[r2SCAN] low-density a-InGaZnO4 model with ρ = 5.53 g·cm⁻³, 12 O atoms (those within 4 Å of the defect) at an O vacancy (charge 0; the missing O was bonded to 4 In; nearest metals In at 2.0 Å, In at 2.1 Å, In at 2.5 Å, In at 2.5 Å and Ga at 3.5 Å) (remark: not checked against measurements; a learned potential made the glass): mean O 1s ΔBE (initial state, same atoms, defective minus defect-free) = 0.03 eV
[ωB97M-V//ωB97X-D3(BJ)] unimolecular decomposition SbOF2⁻ → O⁻ + SbF2 in vacuum (remark: not checked against measurements): E_diss at 0 K = 5.50 eV
[PW6B95-D3(BJ)//ωB97X-D3(BJ)] gas-phase ligand-exchange reaction of MoO2I2 with SiH3N(CH3)2 to form MoO2(N(CH3)2)I and SiH3I (remark: not checked against measurements): ΔH‡ (298 K, singlet path, vs. separated reactants) = 33.9 kJ mol⁻¹
[PBEsol] HfSiO4 [I41/amd], interstitial B, in the lowest form on its migration path (remark: not checked against measurements): relaxation volume for q = +3, EF at the VBM = 5.3 Å3, defect relaxation volume in charge state +3 at EF = E_CBM = 16.2 Å3
[r2SCAN+rVV10] wurtzite AlN with 2.08% Zn on the cation sublattice and 2.08% O on the anion sublattice, stress-free, Al47ZnN47O SQS supercell, one configuration, monodomain (remark: not checked against measurements): C11 = 401 GPa, C12 = 139 GPa, C13 = 107 GPa, C33 = 381 GPa, C44 = 120 GPa
[r2SCAN+rVV10] one K atom on free-standing monolayer 1H-WSe2 with two neighbouring empty Se columns, where it lands, in a periodic sheet of 77 atoms: highest occupied molecular orbital (HOMO) energy with respect to the vacuum on the atom's side of the sheet = -4.37 eV, LUMO level, with the atom-side vacuum level as zero = -3.90 eV
[LDA on r2SCAN+rVV10 geometries] vacuum-separated ZrO2 (111) slab containing 5 cation planes and constructed from the non-centrosymmetric orthorhombic structure (space group Pca2_1), [001] polar axis, added O coverage of 4 per 46 Å² on each face, bound as peroxide (remark: not checked against measurements; includes the effect of the field from its faces' net charge): slab energy in excess of the bulk crystal and free O2 at 0 K, divided by the total area of both surfaces = 1.563 J/m2, relative energy ΔE taking the bulk m-phase (P21/c) and isolated O2 at 0 K as zero = 486.5 meV per cation, peroxide formation energy per added O, referenced to the clean slab and O2 (negative = exothermic) = 0.021 eV
[HSE06-D3//r2SCAN+rVV10] WF6 adsorbed on α-cristobalite SiO2(101) with 4.9 F per nm², coverage 0.61 per nm², intact (remark: not checked against measurements): adsorption energy E_ads (negative = exothermic) = -0.34 eV